{"formula": "TiPt7", "sg": "Fm-3m", "case": "(331) surface", "xc": "r²SCAN", "surface energy [J/m²]": 1.98}
{"formula": "Hf3Cu3N(110) surface", "sg": "#227", "xc": "r²SCAN", "surface energy [J/m²]": 2.13}